First-principles data

Task: estimate the r²SCAN result for RuPtGa2 in Fm-3m.
Answer: volume per atom 14.0 A^3/atom

Task: estimate the r²SCAN+rVV10 result for RbBe2CN3 in Cmcm.
Answer: volume per atom 14.2 A^3/atom

Q: What does PBE give for monoclinic SnSiS3 in P2_1/c?
A: The volume per atom is 26.4 A^3/atom.

Task: estimate the r²SCAN result for tetragonal Li2Mg2Mn3As4 in I-42m.
Answer: volume per atom 20.2 A^3/atom

Task: estimate the HSEsol result for tetragonal MgZn2BeTe4 in I-42m.
Answer: volume per atom 27.5 A^3/atom

Q: What does r²SCAN give for FeNiSi2 in P21 (no spin)?
A: The volume per atom is 10.8 A^3/atom.

Task: estimate the r²SCAN result for spinel magnesium scandium selenide.
Answer: volume per atom 24.9 A^3/atom

Task: estimate the HSE06 result for trigonal CuCoF6 in P312.
Answer: volume per atom 11.0 A^3/atom